Relaxed structures from a DFT study of the Ga vacancy at the As core of the perfect 60° dislocation in GaAs (F-43m)

They can include metastable forms and reference structures, such as a clean host or a free molecule. Learned potentials proposed many of the starting structures, and made any amorphous part.

The defect in the dipole's cell (As288Ga287, charge -2, net moment 1 μB), relaxed in r2SCAN:
575
Lattice="18.9511 -19.7375 -0.8986 22.6495 19.7375 0.508 0 0 16.0337" pbc="T T T"
As 24.811 -0.432 -0.209
As 23.002 -3.712 0.029
Ga 18.311 -2.875 0.021
Ga 25.308 -2.868 0.027
As 16.067 -3.737 0.097
As 20.706 -16.884 0.19
Ga 23.12 -16.08 0.163
As 23.226 -13.597 0.227
As 25.618 -10.284 0.243
Ga 20.934 -9.465 0.225
As 20.866 -7 0.172
As 27.952 -6.905 0.222
Ga 16.244 -6.18 0.227
Ga 23.173 -6.176 0.155
As 30.334 -3.422 0.192
Ga 16.145 -16.035 0.255
As 16.289 -13.578 0.315
Ga 25.586 -12.784 0.257
Ga 18.597 -12.747 0.258
As 18.625 -10.287 0.264
Ga 27.954 -9.421 0.29
Ga 30.294 -5.971 0.287
Ga 14.06 -9.464 0.376
As 13.986 -7.039 0.379
Ga 11.526 -2.889 0.409
As 11.779 -10.279 0.495
Ga 9.392 -6.185 0.526
As 9.293 -3.75 0.482
Ga 32.877 -2.726 0.491
As 40.449 -0.441 0.646
As 7.141 -7.05 0.697
As 33.528 -0.313 0.713
Ga 35.934 0.447 0.668
Ga 5.109 -2.858 0.808
As 36.482 2.872 0.823
As 5.971 -0.592 0.949
Ga 34.445 7.049 0.95
Ga 1.233 0.415 1.027
Ga 32.143 3.96 1.001
As 32.136 6.351 1.051
Ga 29.818 10.281 1.149
As 9.062 2.906 1.162
As 29.905 3.109 1.162
Ga 27.566 7.074 1.246
As 27.522 9.492 1.25
Ga 9.711 0.579 1.259
Ga 11.492 3.647 1.318
As 11.385 6.137 1.287
As 13.68 9.499 1.293
Ga 22.967 10.268 1.347
Ga 25.31 13.559 1.317
Ga 25.452 3.735 1.421
As 18.416 6.16 1.426
As 25.318 6.18 1.357
Ga 13.71 6.998 1.353
Ga 20.717 6.981 1.414
As 20.665 9.44 1.38
Ga 16.019 10.303 1.359
As 23.008 12.72 1.369
As 16.064 12.783 1.358
Ga 18.421 13.569 1.395
As 18.614 16.03 1.45
As 25.468 15.997 1.389
As 16.275 2.856 1.502
As 23.213 2.857 1.521
Ga 18.57 3.695 1.52
Ga 20.985 16.866 1.457
As 14.448 -0.491 1.656
Ga 16.685 0.407 1.724
As 21.35 -0.442 1.779
As 28.27 -0.352 1.79
Ga 23.608 0.417 1.754
As 19.501 -3.719 2.042
Ga 21.779 -2.884 2.004
Ga 30.284 0.885 2.038
As 26.593 -3.65 2.075
Ga 14.88 -2.908 2.071
Ga 28.943 -2.759 2.129
As 17.234 -16.884 2.24
Ga 19.583 -16.04 2.197
Ga 22.07 -12.764 2.231
As 22.103 -10.29 2.23
Ga 24.43 -9.464 2.236
As 17.405 -7.009 2.228
As 24.383 -6.984 2.174
Ga 19.688 -6.176 2.168
Ga 26.706 -6.128 2.201
As 19.732 -13.577 2.252
Ga 15.19 -12.725 2.333
As 29.122 -10.29 2.319
Ga 17.483 -9.458 2.273
As 31.471 -6.868 2.322
As 15.196 -10.287 2.362
Ga 12.825 -6.219 2.381
As 12.672 -3.798 2.36
Ga 10.611 -9.448 2.486
As 10.547 -7.027 2.502
Ga 33.849 -6.108 2.458
As 34.012 -3.629 2.502
Ga 36.447 -2.855 2.56
Ga 6.061 -6.198 2.728
Ga 8.426 -3.042 2.658
As 36.994 -0.428 2.661
Ga 39.375 0.42 2.655
As 6.129 -3.771 2.8
Ga 32.58 0.718 2.758
Ga 35.474 3.787 2.848
Ga 4.808 0.324 2.892
As 35.548 6.213 2.926
As 2.352 -0.443 2.998
As 33.183 3.076 2.971
As 5.295 2.795 3.064
Ga 31.002 7.113 3.079
As 30.963 9.515 3.129
As 9.107 -0.697 3.186
Ga 7.73 3.599 3.156
Ga 28.771 3.904 3.181
As 7.795 6.103 3.174
As 28.721 6.312 3.232
Ga 10.159 6.925 3.272
As 24.112 9.45 3.344
Ga 12.492 10.343 3.279
Ga 26.393 10.303 3.27
As 26.416 12.735 3.31
As 12.698 2.742 3.367
As 26.605 2.911 3.431
As 14.896 6.14 3.384
As 21.887 6.157 3.423
Ga 17.219 6.976 3.418
Ga 24.166 7.002 3.365
As 17.183 9.453 3.372
Ga 19.509 10.267 3.384
As 19.565 12.732 3.394
Ga 21.893 13.562 3.384
As 22.092 16.018 3.444
Ga 24.432 16.88 3.407
As 19.773 2.858 3.548
Ga 15.015 3.649 3.47
Ga 22.046 3.701 3.511
Ga 13.141 0.255 3.551
Ga 27.04 0.493 3.742
As 17.89 -0.44 3.772
As 24.811 -0.43 3.8
Ga 20.152 0.409 3.75
As 23.002 -3.712 4.036
Ga 18.306 -2.881 4.021
Ga 25.308 -2.867 4.036
As 16.058 -3.741 4.095
As 20.695 -16.879 4.193
Ga 23.093 -16.076 4.174
As 23.22 -13.596 4.235
Ga 20.936 -9.47 4.234
As 20.866 -7.004 4.179
As 27.949 -6.91 4.231
Ga 16.243 -6.183 4.227
Ga 23.172 -6.177 4.162
As 30.331 -3.426 4.2
Ga 16.153 -16.035 4.259
As 16.292 -13.578 4.321
Ga 25.579 -12.786 4.274
Ga 18.601 -12.75 4.265
As 18.627 -10.29 4.271
As 25.613 -10.287 4.253
Ga 27.951 -9.427 4.303
Ga 30.291 -5.976 4.297
Ga 14.057 -9.461 4.373
As 13.979 -7.035 4.368
Ga 11.636 -3.04 4.441
As 11.767 -10.256 4.464
Ga 32.873 -2.728 4.499
As 11.155 -0.674 4.532
Ga 9.45 -6.338 4.581
As 40.464 -0.441 4.64
As 7.15 -7.055 4.703
As 9.427 -3.948 4.654
As 33.529 -0.315 4.721
Ga 35.936 0.446 4.675
Ga 5.173 -2.873 4.85
As 36.488 2.871 4.828
Ga 34.441 7.066 4.937
As 5.731 -0.452 5.029
Ga 1.254 0.42 5
Ga 32.145 3.96 5.006
Ga 8.138 0.38 5.141
As 32.138 6.351 5.055
As 8.861 2.767 5.2
As 29.907 3.108 5.167
Ga 29.811 10.277 5.155
Ga 11.387 3.471 5.333
As 11.329 6.021 5.296
Ga 27.566 7.072 5.253
As 13.658 9.457 5.302
As 27.52 9.49 5.258
Ga 25.323 13.583 5.331
Ga 25.452 3.735 5.429
As 18.412 6.154 5.435
As 25.318 6.181 5.365
Ga 13.663 6.937 5.363
Ga 20.716 6.982 5.422
As 20.669 9.443 5.387
Ga 16.002 10.28 5.367
Ga 22.972 10.277 5.355
As 23.019 12.732 5.378
As 16.057 12.766 5.365
Ga 18.416 13.562 5.4
As 25.497 16.031 5.401
As 16.265 2.841 5.515
As 23.215 2.857 5.53
Ga 18.564 3.688 5.528
As 18.617 16.025 5.454
Ga 20.994 16.865 5.454
As 14.429 -0.524 5.661
Ga 16.666 0.391 5.737
As 21.352 -0.443 5.793
As 28.271 -0.352 5.797
Ga 23.609 0.416 5.765
As 19.496 -3.72 6.048
Ga 21.776 -2.887 6.011
Ga 30.285 0.884 6.045
As 26.592 -3.651 6.082
Ga 14.912 -2.923 6.101
Ga 28.942 -2.76 6.136
Ga 19.586 -16.042 6.215
As 22.101 -10.295 6.242
Ga 24.427 -9.465 6.248
As 17.4 -7.009 6.234
As 24.381 -6.985 6.183
Ga 19.685 -6.178 6.174
Ga 26.704 -6.128 6.209
As 17.236 -16.883 6.25
As 19.732 -13.578 6.264
Ga 22.071 -12.771 6.251
Ga 15.189 -12.724 6.337
As 29.118 -10.311 6.324
Ga 17.48 -9.458 6.279
As 31.468 -6.878 6.328
As 15.192 -10.286 6.363
Ga 12.86 -6.272 6.415
As 12.735 -3.864 6.421
Ga 10.634 -9.522 6.507
As 10.599 -7.124 6.548
Ga 33.845 -6.114 6.463
As 34.01 -3.633 6.506
Ga 36.444 -2.855 6.561
Ga 6.065 -6.224 6.734
Ga 8.438 -3.087 6.734
As 37 -0.429 6.665
Ga 39.387 0.42 6.655
As 6.144 -3.795 6.835
Ga 32.582 0.719 6.763
Ga 35.474 3.794 6.846
As 35.544 6.222 6.919
As 2.278 -0.43 7.026
Ga 4.656 0.418 7.028
As 33.185 3.076 6.976
As 5.237 2.842 7.113
Ga 30.999 7.102 7.084
As 30.965 9.501 7.13
As 9.001 -0.725 7.178
Ga 7.678 3.61 7.204
Ga 28.771 3.896 7.187
As 7.776 6.106 7.201
As 28.719 6.304 7.238
Ga 10.149 6.894 7.282
Ga 12.485 10.33 7.285
Ga 26.39 10.297 7.278
As 26.414 12.73 7.318
As 12.673 2.705 7.382
As 26.604 2.907 7.437
As 14.881 6.124 7.391
As 21.885 6.154 7.43
Ga 17.207 6.966 7.424
Ga 24.164 6.999 7.372
As 17.176 9.444 7.379
As 24.109 9.447 7.351
Ga 19.504 10.262 7.39
As 19.56 12.728 7.4
Ga 21.888 13.56 7.389
As 22.086 16.018 7.449
Ga 24.425 16.877 7.418
Ga 14.991 3.635 7.474
Ga 22.043 3.698 7.518
Ga 13.113 0.232 7.565
As 19.77 2.855 7.555
As 17.88 -0.445 7.784
As 24.811 -0.433 7.809
Ga 20.144 0.407 7.759
Ga 27.04 0.489 7.751
As 22.999 -3.714 8.045
Ga 18.317 -2.883 8.038
Ga 25.306 -2.87 8.043
As 16.076 -3.745 8.126
As 20.687 -16.877 8.223
Ga 20.932 -9.47 8.244
As 20.862 -7.004 8.188
As 27.95 -6.91 8.235
Ga 16.252 -6.188 8.245
Ga 23.169 -6.179 8.171
As 30.333 -3.425 8.206
Ga 23.088 -16.069 8.254
Ga 16.148 -16.033 8.268
As 16.286 -13.575 8.33
As 23.218 -13.591 8.266
Ga 25.578 -12.778 8.307
Ga 18.597 -12.748 8.277
As 18.621 -10.287 8.281
As 25.612 -10.281 8.265
Ga 27.952 -9.427 8.306
Ga 30.292 -5.975 8.301
Ga 14.068 -9.483 8.392
As 14 -7.062 8.402
Ga 11.622 -3.03 8.445
As 11.785 -10.298 8.489
Ga 32.877 -2.726 8.504
As 11.076 -0.663 8.505
Ga 9.462 -6.41 8.588
As 7.15 -7.087 8.705
As 9.455 -4.033 8.669
As 40.441 -0.442 8.658
As 33.532 -0.313 8.726
Ga 35.939 0.452 8.677
As 36.482 2.88 8.833
Ga 5.147 -2.904 8.873
As 5.665 -0.481 9.047
Ga 1.218 0.428 9.046
Ga 32.144 3.954 9.013
Ga 34.45 7.035 8.953
As 32.138 6.343 9.062
Ga 8.055 0.321 9.182
As 8.836 2.72 9.217
As 29.906 3.102 9.174
Ga 29.81 10.249 9.157
As 11.321 6.002 9.308
Ga 27.562 7.059 9.259
As 13.654 9.45 9.308
As 27.516 9.475 9.263
Ga 25.312 13.567 9.339
Ga 11.367 3.439 9.354
Ga 25.451 3.729 9.436
As 18.408 6.15 9.44
As 25.314 6.173 9.371
Ga 13.652 6.926 9.373
Ga 20.711 6.976 9.428
As 20.663 9.437 9.393
Ga 15.997 10.275 9.373
Ga 22.966 10.269 9.362
As 23.009 12.725 9.384
As 16.052 12.762 9.371
Ga 18.409 13.558 9.405
As 25.476 16.017 9.41
As 16.256 2.839 9.518
As 23.213 2.853 9.536
Ga 18.556 3.683 9.532
As 18.604 16.022 9.457
Ga 20.973 16.863 9.456
As 14.394 -0.52 9.69
Ga 16.641 0.388 9.742
As 21.349 -0.445 9.8
As 28.271 -0.355 9.805
Ga 23.607 0.413 9.772
Ga 21.778 -2.887 10.023
As 19.499 -3.72 10.065
As 26.593 -3.652 10.089
Ga 14.901 -2.916 10.115
Ga 28.943 -2.761 10.143
Ga 30.287 0.878 10.052
Ga 19.571 -16.037 10.235
As 24.381 -6.984 10.192
Ga 19.686 -6.177 10.187
Ga 26.705 -6.13 10.215
As 17.225 -16.882 10.262
As 19.728 -13.574 10.277
Ga 22.067 -12.762 10.271
As 22.099 -10.288 10.254
As 29.124 -10.295 10.327
Ga 17.479 -9.457 10.294
Ga 24.428 -9.463 10.26
As 17.402 -7.007 10.255
As 31.471 -6.869 10.334
Ga 15.188 -12.728 10.354
As 15.194 -10.291 10.388
Ga 12.853 -6.266 10.423
As 12.723 -3.854 10.429
Ga 10.64 -9.55 10.52
Ga 33.848 -6.108 10.47
As 34.012 -3.628 10.515
As 10.607 -7.159 10.563
Ga 36.445 -2.852 10.571
Ga 6.05 -6.262 10.729
Ga 8.445 -3.203 10.716
As 36.99 -0.425 10.675
Ga 39.371 0.421 10.672
As 6.123 -3.849 10.84
Ga 32.584 0.718 10.772
Ga 35.473 3.789 10.864
As 35.544 6.215 10.945
As 33.182 3.077 10.987
As 2.271 -0.439 11.051
Ga 4.662 0.408 11.057
Ga 30.998 7.092 11.091
As 30.965 9.489 11.138
As 8.873 -0.845 11.239
As 5.298 2.817 11.152
Ga 28.771 3.891 11.195
As 7.793 6.098 11.211
As 28.717 6.297 11.246
Ga 7.807 3.588 11.304
Ga 10.157 6.916 11.289
Ga 12.49 10.343 11.289
Ga 26.381 10.275 11.282
As 26.397 12.702 11.323
As 12.671 2.734 11.414
As 26.602 2.903 11.446
As 14.887 6.132 11.399
As 21.88 6.148 11.436
Ga 17.209 6.968 11.429
Ga 24.159 6.988 11.379
As 17.176 9.446 11.386
As 24.1 9.433 11.358
Ga 19.501 10.26 11.396
As 19.552 12.726 11.406
Ga 21.877 13.554 11.394
As 22.056 16.013 11.448
Ga 24.385 16.872 11.415
Ga 14.986 3.64 11.477
Ga 22.04 3.693 11.524
Ga 13.057 0.25 11.592
As 19.767 2.853 11.559
As 17.873 -0.441 11.786
As 24.812 -0.434 11.816
Ga 20.138 0.406 11.764
Ga 27.04 0.487 11.758
Ga 18.307 -2.878 12.049
As 16.061 -3.73 12.144
As 23.002 -3.713 12.055
Ga 25.309 -2.87 12.052
As 20.686 -16.878 12.229
As 20.865 -7 12.199
As 27.951 -6.907 12.244
Ga 23.172 -6.177 12.18
As 30.333 -3.423 12.215
Ga 23.092 -16.085 12.25
Ga 16.144 -16.036 12.282
As 16.287 -13.579 12.344
As 23.226 -13.599 12.27
Ga 25.59 -12.787 12.307
Ga 18.595 -12.747 12.288
As 18.624 -10.288 12.292
As 25.616 -10.286 12.275
Ga 20.932 -9.464 12.254
Ga 27.953 -9.423 12.312
Ga 16.242 -6.175 12.26
Ga 30.293 -5.972 12.309
Ga 14.058 -9.468 12.408
As 13.987 -7.043 12.421
Ga 11.594 -3.014 12.446
As 11.775 -10.281 12.524
Ga 32.877 -2.725 12.515
As 10.985 -0.653 12.499
Ga 9.458 -6.45 12.595
As 7.139 -7.103 12.709
As 9.459 -4.088 12.67
As 40.437 -0.44 12.669
As 33.529 -0.313 12.738
Ga 35.935 0.448 12.692
As 36.48 2.874 12.848
Ga 4.984 -3.081 12.861
Ga 32.144 3.958 13.026
Ga 34.446 7.048 12.975
As 5.495 -0.712 13.052
Ga 1.211 0.427 13.063
As 32.136 6.349 13.077
As 9.048 2.593 13.193
As 29.905 3.107 13.186
Ga 29.804 10.239 13.163
Ga 11.33 3.576 13.338
As 11.38 6.097 13.309
Ga 27.559 7.053 13.267
As 13.677 9.494 13.315
As 27.509 9.466 13.272
Ga 25.265 13.502 13.342
Ga 25.448 3.726 13.444
As 18.407 6.15 13.447
As 25.31 6.169 13.38
Ga 13.69 6.988 13.378
Ga 20.708 6.968 13.436
As 20.651 9.425 13.402
Ga 22.95 10.244 13.37
Ga 16.015 10.3 13.382
As 22.971 12.69 13.391
As 16.063 12.781 13.38
Ga 18.418 13.569 13.416
As 25.345 15.932 13.408
As 7.893 -0.568 13.515
As 16.263 2.848 13.52
As 23.21 2.852 13.544
Ga 18.559 3.685 13.537
As 18.611 16.03 13.47
Ga 20.981 16.865 13.474
As 14.379 -0.482 13.717
Ga 16.636 0.393 13.741
As 21.349 -0.445 13.804
As 28.27 -0.353 13.815
Ga 23.607 0.413 13.778
Ga 21.778 -2.886 14.03
As 19.499 -3.717 14.071
As 26.594 -3.651 14.099
Ga 14.877 -2.886 14.128
Ga 30.285 0.883 14.06
Ga 19.575 -16.04 14.241
As 24.383 -6.982 14.2
Ga 19.686 -6.174 14.195
Ga 26.707 -6.128 14.225
Ga 28.944 -2.759 14.153
As 17.228 -16.884 14.272
As 19.731 -13.576 14.283
Ga 22.068 -12.759 14.265
As 22.102 -10.286 14.259
As 29.126 -10.28 14.339
Ga 17.48 -9.456 14.3
Ga 24.43 -9.46 14.264
As 17.403 -7.007 14.258
As 31.473 -6.862 14.345
Ga 15.186 -12.726 14.362
As 15.194 -10.289 14.394
Ga 12.832 -6.226 14.435
Ga 8.223 -2.932 14.423
Ga 33.852 -6.104 14.481
As 12.694 -3.809 14.453
As 34.014 -3.626 14.526
Ga 10.627 -9.506 14.557
As 10.582 -7.105 14.61
Ga 36.449 -2.853 14.584
As 36.992 -0.427 14.688
Ga 39.374 0.419 14.687
As 6.051 -3.901 14.828
Ga 32.58 0.718 14.783
Ga 35.471 3.788 14.874
As 2.284 -0.447 15.046
As 33.181 3.077 14.997
As 35.544 6.214 14.957
Ga 4.712 0.317 15.145
As 5.323 2.769 15.11
Ga 7.827 3.559 15.057
Ga 30.998 7.106 15.106
Ga 28.77 3.899 15.207
As 7.809 6.081 15.213
As 30.96 9.507 15.155
Ga 28.679 13.443 15.244
As 28.718 6.307 15.258
Ga 10.165 6.936 15.276
Ga 26.372 10.264 15.293
Ga 12.496 10.352 15.298
As 26.379 12.685 15.327
As 12.723 2.818 15.39
As 21.878 6.147 15.447
As 14.912 6.168 15.404
Ga 17.229 6.988 15.44
Ga 24.157 6.983 15.39
As 24.093 9.426 15.368
As 17.187 9.463 15.396
Ga 19.51 10.269 15.408
As 19.558 12.733 15.419
Ga 21.883 13.556 15.411
As 26.603 2.908 15.456
Ga 15.031 3.682 15.488
Ga 22.04 3.693 15.534
As 22.064 16.013 15.471
Ga 24.393 16.87 15.453
As 19.766 2.855 15.569
As 10.976 -0.635 15.714
Ga 13.159 0.369 15.676
As 17.881 -0.439 15.786
Ga 20.144 0.408 15.768
Ga 27.04 0.491 15.767
